First-principles data

According to HSE06 ΔSCF on r²SCAN geometries, an In atom (with a share of the trapped electrons; neighbours O at 2.17, 2.25 and 2.48 Å; nearest metal Zn at 2.65 Å; 3.49 Å from the defect) at interstitial H (charge -1; as a hydroxyl; nearest metals Ga at 2.5 Å, Zn at 2.6 Å, Zn at 2.7 Å, In at 2.7 Å and Zn at 2.8 Å) in a-InGaZnO4 (cooling rate 270 K/ps) (remark: not checked against measurements; a learned potential made the glass; it may ionize in a larger cell; metals trap two of the electrons, and in HSE06 such forms are almost never as stable as charge +1; includes a lasting rearrangement of the glass; without the cell's charged background, about 0.2 eV higher per unit of positive charge) has a core-level In 3d binding-energy shift (relative to its element's mean in the defect-free film) of -0.33 eV.